Computed values

When SiH3(NMe2) adsorbed on InP(100)-(2×2), ending in P dimers with one H each (coverage 0.72 per nm², intact) is calculated with ωB97M-V//r2SCAN+rVV10 (remark: not checked against measurements), the E<sub>ad</sub> (negative values indicate attraction to the surface) is -0.60 eV.

We ran rev-vdW-DF2 on surface-bound CH<sub>3</sub>NC(CH<sub>3</sub>)NCH<sub>2</sub> on aluminum-terminated Ni<sub>2</sub>Al<sub>3</sub>(10-11) (remark: this method missed its lab check) and found that its adsorption energy, with more negative values meaning stronger binding is -4.07 eV and its formation energy (gas-phase references: CH<sub>4</sub>, NH<sub>3</sub>, H<sub>2</sub>) is 2.07 eV.

We ran RPBE//rev-vdW-DF2 on HCHO adsorbed on Cl-precovered Ir(111) with 7.8 Cl atoms per nm² (supercell area of 1.03 nm²) (remark: the same calculation in rev-vdW-DF2 missed its lab check on clean surfaces; the layer rearranges into a higher form than its reference, and a lower one may exist; an adsorbed state may be short-lived; the search may have missed a lower arrangement of the layer) and found that its adsorption energy, with more negative values meaning stronger binding is 0.61 eV and its ΔΔE_ads vs. clean surface (positive = weaker binding) is 0.87 eV.

We ran optB88-vdW//rev-vdW-DF2 on SiH<sub>3</sub>N(CH<sub>3</sub>)<sub>2</sub> on the Si-precovered (14.5 atoms nm⁻²), Si-terminated tetragonal WSi<sub>2</sub>(112) surface (supercell area of 1.24 nm²) (remark: the same calculation in rev-vdW-DF2 missed its lab check on clean surfaces; the search may have missed a lower arrangement of the layer) and found that its adsorption energy, with more negative values meaning stronger binding is -1.22 eV and its ΔΔE_ads vs. clean surface (positive = weaker binding) is 0.12 eV.

When AlH<sub>2</sub>F on the Al-terminated (110) surface of D0₂₃ ZrAl<sub>3</sub> is calculated with rev-vdW-DF2 (remark: this method missed its lab check), the adsorption energy, with more negative values meaning stronger binding is -2.04 eV and the formation energy referenced to solid Al and gas-phase HF and H<sub>2</sub> is -2.48 eV.

When 2,2,6,6-tetramethyl-3,5-heptanedione (enol) adsorbed on hydroxylated anatase TiO2(001), with 4.7 terminal OH per nm² (coverage 0.39 per nm², intact) is calculated with ωB97M-V//r2SCAN+rVV10 (remark: not checked against measurements; the real surface's reconstruction is left out), the E<sub>ad</sub> (negative values indicate attraction to the surface) is -1.11 eV.

When hexafluoroacetylacetone (enol) adsorbed on Si(100)-(2×1), with one F on each dimer atom (coverage 0.85 per nm², intact) is calculated with r2SCAN+rVV10 (remark: not checked against measurements; at best metastable, as a reacted form is lower in r2SCAN+rVV10), the E<sub>ad</sub> (negative values indicate attraction to the surface) is -0.59 eV.

We ran RPBE//rev-vdW-DF2 on Al(CH3)3 adsorbed on Al-terminated θ-CuAl2(001) precovered with 1.1 iPr-amd per nm² (1.83 nm² cell, iPr-amd: N,N'-diisopropylacetamidinate) (remark: the same calculation in rev-vdW-DF2 missed its lab check on clean surfaces) and found that its adsorption energy, with more negative values meaning stronger binding is 0.29 eV.

When SiH(NMe2)3 adsorbed on Ge(100)-(2×1), with one OH and one H on each dimer, and every OH on the same side of the row (coverage 0.78 per nm², intact) is calculated with HSE06-D3//r2SCAN+rVV10 (remark: not checked against measurements; at best metastable, as a reacted form is lower in r2SCAN+rVV10), the E<sub>ad</sub> (negative values indicate attraction to the surface) is -0.85 eV.

We ran r2SCAN+rVV10 on CO2 adsorbed on bare θ-TaN(0001), ending in Ta (coverage 1.12 per nm², intact) (remark: this method missed its lab check; the surface is metastable, as it has a lower form; at best metastable, as a reacted form is lower in r2SCAN+rVV10) and found that its E<sub>ad</sub> (negative values indicate attraction to the surface) is -2.36 eV.

When Mo((CH3)3CN)2Cl2 adsorbed on Mo(110) precovered with 9.1 NH per nm² (supercell area of 1.75 nm²) is calculated with r2SCAN+rVV10//rev-vdW-DF2 (remark: the same calculation in rev-vdW-DF2 missed its lab check on clean surfaces; the layer rearranges into a higher form than its reference, and a lower one may exist; the layer has a lower arrangement that the search missed), the adsorption energy, with more negative values meaning stronger binding is -4.07 eV.

We ran r2SCAN+rVV10//rev-vdW-DF2 on Al(acac)Cl2 adsorbed on Al/Cu-terminated η2-CuAl(001) (axes b < c < a) (acac: acetylacetonate) (remark: the same calculation in rev-vdW-DF2 missed its lab check) and found that its adsorption energy, with more negative values meaning stronger binding is -2.48 eV and its formation energy with Al(s), CH<sub>4</sub>(g), H<sub>2</sub>O(g), HCl(g) and H<sub>2</sub>(g) as reference species is -0.91 eV.